## tetragonal (P42/nmc) ZrO2 with Al on 6.25% of the cation sites and compensating vacancies on 1.56% of the O sites, clamped to the polar phase's (111) plane at -3% biaxial strain, in its own lowest orientation, one quasi-random Zr30Al2O63 cell
HSE06 on r2SCAN+rVV10 geometries results
remark: the same calculation in r2SCAN+rVV10 missed its lab check
energy relative to the antipolar Pbca film: -49.9 meV per formula unit

## 4H-SiC (space group P63mc), Ti on Si's site next to interstitial O, 4H polytype, charge -2, Cs symmetry
HSE06 at r2SCAN's lattice results
mean distance from O to 3 Si neighbours (for the defect's O): 1.788 Å